{"compound": "amorphous In-Zn oxide (In:Zn = 2:1)", "system": "O atom (bonded to 2 In and 2 Zn; to 1 In and 2 Zn without the defect; 3.30 Å from the defect) at an O vacancy holding two H (charge +2; as one H on metal and a hydroxyl; the missing O was bonded to 2 In and 2 Zn; nearest metals In at 2.0 Å, Zn at 2.1 Å, In at 2.7 Å, Zn at 3.3 Å and Zn at 3.4 Å)", "method": "LAK on r2SCAN geometries", "remark": "such values missed their lab check; a learned potential made the glass", "¹⁷O C_Q [MHz]": 3.00}
{"compound": "MoF6 adsorbed on the clean TiN(100) surface", "system": "non-dissociative adsorption, θ = 0.86 nm⁻²", "method": "vdW-DF2", "remark": "the same calculation in r2SCAN+rVV10 missed its lab check", "adsorbate binding energy E_b (more negative = stronger binding) [eV]": -4.23}
{"compound": "fluorite CaF2", "system": "nitrogen-on-fluorine substitution (NF), atoms exchanged with reservoirs of the pure elements", "method": "HSE06 hybrid DFT", "remark": "not checked against measurements", "defect formation energy E^f for a mid-gap Fermi level [eV]": 8.88, "defect charge state q (E_F at midgap) [e]": 0.00, "formation energy at the VBM for charge state +4 [eV]": 1.07, "formation energy at the VBM for charge state +3 [eV]": 1.30, "formation energy at the VBM for charge state +2 [eV]": 3.03, "formation energy at the VBM for charge state +1 [eV]": 5.43}
{"compound": "bare W(110) versus amorphous SiO2 with 4.1 OH per nm²", "system": "initial uptake of HfCl4 after the inhibitor thiophene (100 Pa; a full layer wherever it stays), precursor at 10 Pa", "method": "transition-state theory on rev-vdW-DF2//r2SCAN+rVV10 (no better than guessing on published processes)", "remark": "this method missed its lab check on sticking probabilities; first steps on ideal surfaces, not a film's selectivity; one patch of a glass that a learned potential made; the limits are for a further step that takes 1 s or no time; the slab has a lower form; this approach missed its lab check on selectivity; uptake on W(110) is rough", "log10 uptake-rate ratio, W(110) over SiO2, at 150 °C (lower bound)": -13.3, "log10 uptake-rate ratio, W(110) over SiO2, at 250 °C (lower bound)": -13.8, "log10 uptake-rate ratio, W(110) over SiO2, at 350 °C (lower bound)": -13.8, "upper end of the range of log10(rate on W(110) / rate on SiO2) for uptake at 150 °C": -0.5, "upper end of the range of log10(rate on W(110) / rate on SiO2) for uptake at 250 °C": -0.8, "upper end of the range of log10(rate on W(110) / rate on SiO2) for uptake at 350 °C": -0.7}
{"compound": "cubic InAs", "space_group": "F-43m", "system": "carbon-on-arsenic substitution (CAs), charge state -1", "method": "DFT (PBEsol)", "remark": "the host's gap nearly or wholly closes in this functional", "C–In bond-stretching force constant (4 nearest In neighbours) [eV/Å²]": 6.3}
{"compound": "CH2CCC* fragmentation step giving CH2C* + C2* on an Ru(10-15) slab", "method": "r2SCAN+rVV10//rev-vdW-DF2", "remark": "the same calculation in rev-vdW-DF2 missed its lab check", "E_TS − E_IS, with the adsorbed reactant as initial state [eV]": 0.96}
{"compound": "α-cristobalite SiO2(101) slab bearing 4.9 single silanols (≡Si-OH) per square nanometer of surface", "system": "band of the O-H stretch of weakly hydrogen-bonded OH bonded to Si (one mode per cell) at the reacting site before the step O-H* + SiH2I2 → O-SiH2I* + HI, cell area 1.6 nm²", "method": "DFT (PBEsol)", "remark": "not checked against measurements", "integrated IR absorption intensity per cell, polarised along the surface normal [km/mol]": 15}
{"compound": "electron-attachment-induced cleavage of vapor-phase C2F5Cl into neutral CF3CFCl and the atomic fluorine anion", "system": "parent molecule: chloropentafluoroethane", "method": "B2GP-PLYP-D3(BJ)//ωB97X-D3(BJ)", "remark": "not checked against measurements", "thermochemical reaction threshold ΔE(0 K) [eV]": 1.49}
{"compound": "In2O3 in non-crystalline form", "system": "reaction In-O + H2O → In-OH + H-O of one molecule with one In-O bond, for a single typical 2.23 Å bond, target In 6-fold coordinated by O, leaving O 4-fold by In at 101°, 103° and 114° to the bond", "method": "r2SCAN+rVV10", "remark": "barely checked against measurements; a learned potential made the glass; other bonds change too; probably about 0.2 eV too low, to judge by coupled cluster on molecules; the search is unsure in glasses with a metal; includes a lasting rearrangement of the glass", "transition state energy E_TS (referenced to the free gas and pristine glass) [eV]": 1.25}
{"compound": "zinc-blende GeSi", "space_group": "F-43m", "system": "Bi on Ge's site, ordered model, charge +1, no free-carrier scattering, 1e20 defects/cm³", "method": "HSE06 (partly with r2SCAN force constants) + T-matrix and Boltzmann transport", "remark": "the same calculation in r2SCAN missed its lab check on dopants that give free carriers; the real, disordered material conducts heat much less well", "lattice thermal conductivity κ_L at 300 K in the mass-only approximation for defect scattering [W/m-K]": 46.6, "lattice thermal conductivity at 300 K with defect scattering from force-constant changes only [W/m-K]": 107}
{"compound": "wurtzite-type GaN with lithium substituted on 8.33% and hafnium on 16.7% of the cation sites", "system": "stress-free, Ga36Hf8Li4N48 SQS supercell, one configuration, monodomain", "method": "r2SCAN+rVV10", "frozen-ion piezoelectric constant e33 [C/m2]": -0.83, "e33, ionic part [C/m2]": 2.43, "clamped-ion C33 [GPa]": 405}
{"compound": "gaseous Ta(NEt)F3", "system": "name: (ethylimido)trifluorotantalum", "method": "PBE0-D3(BJ)//ωB97X-D3(BJ)", "remark": "not checked against measurements", "vertical IE [eV]": 9.79, "adiabatic ionisation energy [eV]": 9.14, "adiabatic electron affinity (EA_a) [eV]": 0.58, "anion vertical detachment energy [eV]": 2.03}
{"compound": "c-BN", "system": "ruthenium-on-boron substitution (RuB), atoms exchanged with reservoirs of the pure elements", "method": "rev-vdW-DF2 with HSE06 band edges", "remark": "not converged with the cell's size; not checked against measurements", "defect formation energy E^f for a mid-gap Fermi level [eV]": 10.66, "defect charge state q (E_F at midgap) [e]": 1}
{"compound": "gas-phase ion-pair formation e⁻ + AlCl3(thf) → AlCl3⁻ + THF⁺ + e⁻", "system": "thf: tetrahydrofuran", "method": "r2SCAN-D4//ωB97X-D3(BJ)", "remark": "not checked against measurements", "thermochemical reaction threshold ΔE(0 K) [eV]": 9.04}
{"compound": "electron-induced heterolytic cleavage AsCl2Br → AsCl2⁺ + Br⁻ in the gas phase", "method": "PBE0-D3(BJ)//ωB97X-D3(BJ)", "remark": "not checked against measurements", "thermochemical reaction threshold ΔE(0 K) [eV]": 8.02}
{"compound": "gaseous AlBr3⁺", "system": "doublet, cation of: aluminium tribromide", "method": "ωB97X-D3(BJ)", "zero-point vibrational energy (ZPVE) [eV]": 0.095}